* Zr2Co (I4/mmm): DFT (PBEsol) density of states within about 0.4 eV of the Fermi level 1.122 states/eV per atom, spin polarisation near the Fermi level -9.08 %, largest spin moment on one atom 0.515 μB
* Mn2Ca2SbAsH2 (P4mm), (1,1) superlattice: DFT (PBEsol) (remark: not the ground state) net magnetic moment 0.46 μB/atom
* YIrAs (I41md): PET-MAD-S 1.6 (machine-learned potential) bulk modulus 135 GPa
* Pb3NBi (P63/mmc): PET-OMAD-S (machine-learned potential) shear modulus (Hill average) 19.14 GPa, Young's modulus (Hill average) 50.23 GPa, elastic constant C11 76.42 GPa, elastic constant C12 35.57 GPa, elastic constant C13 22.46 GPa, elastic constant C33 87.00 GPa
* rock-salt VN (Fm-3m): DFT-LDA density of states within about 0.4 eV of the Fermi level 0.863 states/eV per atom
* Zn4SSeTe2 (I-4): M11 calculated band gap 6.76 eV
* zinc-blende CoN: DFT-LDA (remark: doubtful: it includes the strain energy of another functional's geometry) formation energy -0.43 eV/atom
* AgAlS2 (P3m1): DFT (PBEsol) hole mass (harmonic mean over directions) 0.692 m_e